DFT results

compound & space group & system & method & remark & result & experiment \\
\hline
delafossite PrCuO$_{2}$ & - & - & r2SCAN & - & shear modulus μ 27 GPa; elastic modulus (E) 76 GPa & - \\
rhombohedral Np1 O12 Tm6(0001) surface & R-3, #148 & - & r2SCAN & - & non-dissociative H$_{2}$O adsorption energy E$_{ads}$ with the chosen functional -0.89 eV & - \\
monoclinic Al1 Ba3 Zn2(100) surface & C2/c, #15 & - & r2SCAN & - & E$_{surf}$ 0.54 J m⁻² & - \\
α-lead dioxide & Pbcn, #60 & - & r2SCANh & - & net magnetic moment μ 0.00 μB per atom & - \\
monoclinic Cu2 Ga1 Te3(22-1) surface & Cc, #9 & - & r2SCAN & - & E$_{surf}$ 0.44 J m⁻² & - \\
trigonal Bi2 Pb2 Te5 & P-3m1, #164 & - & vdW-DF3-opt2 & - & formation energy from the elements -0.23 eV atom⁻¹ & formation enthalpy = -225 kJ/mol \\
orthorhombic Al1 Rh6 Ti5(013) surface & Immm, #71 & - & r2SCAN & - & E$_{surf}$ 2.21 J m⁻² & - \\
monoclinic ordered ZnSnSb$_{0.5}$P$_{1.5}$ & C2, #5 & neutral Zn vacancy & r2SCAN+rVV10 & - & change in total cell magnetization due to one vacancy 0.00 Bohr magnetons & - \\
orthorhombic Ga1 Rh1 Y1 & Pnma, #62 & - & r2SCAN & - & shear modulus μ 29 GPa; elastic modulus (E) 82 GPa & - \\
orthorhombic As3 Ga5 Te3 & Pmm2, #25 & - & HSE06 & - & calculated smallest direct gap 0.36 eV; calculated electronic band gap E$_{g}$ with SOC included 0.34 eV & - \\
orthorhombic Bi1 Li1 O4 Si1(011) surface & Pnma, #62 & - & r2SCAN & - & VBM depth below vacuum 5.99 eV & - \\
hexagonal Ni1 Pd1 Si1 & P-62m, #189 & - & PBEsol & - & net magnetic moment μ 0.00 μB per atom & - \\
tetragonal Hf1 Ir4 Sc3 & P4/mmm, #123 & - & r2SCAN & - & net magnetic moment μ 0.00 μB per atom & - \\
monoclinic Hf2 Sb3 Te1(010) surface & Cm, #8 & - & the study of a molecule's splitting in DFT (r2SCAN, on a path from the gas that only a learned potential relaxed) & on (010) & activation barrier E$_{a}$ for dissociative adsorption of CO$_{2}$(g) calculated with the r2SCAN functional 0.00 eV & - \\
orthorhombic thorium digermanide (ThGe$_{2}$) & Cmmm, #65 & - & PBEsol & - & bulk modulus B 99 GPa & - \\
orthorhombic Cu1 Nd2 Sn6(131) surface & Cmmm, #65 & - & BEEF-vdW, on RPBE's structures & - & adsorption energy ΔE$_{ads}$ of OH calculated with the BEEF-vdW functional -1.37 eV; adsorption energy ΔE$_{ads}$ of OOH calculated with the BEEF-vdW functional 2.03 eV; BEEF-vdW adsorption energy of OH relative to that of OOH -3.40 eV & - \\
orthorhombic B2 Fe5 & Cmmm, #65 & - & r2SCAN & - & crystal elongation from the Wulff construction 1.05; flatness of the Wulff polyhedron 1.01; Wulff area ratio A$_{hkl}$/A$_{total}$ for the dominant form 32 %; average surface energy γ$_{avg}$ of the Wulff particle 2.70 J m⁻²; formation energy at a particle size of 5 nm 0.020 eV atom⁻¹; sphericity of the equilibrium crystal shape 0.95 & - \\
orthorhombic Bi3 Hf4 Te1 & Pmmn, #59 & - & r2SCAN & - & formation energy from the elements -0.41 eV atom⁻¹ & - \\
orthorhombic Bi2 Sc3 Se1 & Fddd, #70 & - & r2SCAN+rVV10 & - & crystal density 7.15 g/cm^3; signed distance to the hull of all other phases (positive above) 44 meV atom⁻¹; energy of cohesion 4.56 eV atom⁻¹; DOS(E$_{F}$) 0.43 per eV per atom & - \\
orthorhombic lead(II) oxide (PbO) & Pmn2$_{1}$, #31 & - & r2SCAN+rVV10 & - & shear modulus μ 12 GPa; elastic modulus (E) 32 GPa & - \\
triclinic Ba4 N4 V1(011) surface & P-1, #2 & - & r2SCAN+rVV10 & - & E$_{surf}$ 0.48 J m⁻² & - \\
CuSbS3 & Pnma & - & r2SCAN+rVV10 & - & net magnetic moment μ 0.00 μB per atom & - \\
monoclinic Bi3 In1 Te6 & Cm, #8 & - & r2SCAN+rVV10 & - & shear modulus μ 15 GPa; elastic modulus (E) 39 GPa & - \\
hexagonal As1 Be1 Na1 & P6$_{3}$/mmc, #194 & - & G0W0@r2SCAN & - & calculated E$_{g}$^G₀W₀ 2.45 eV & - \\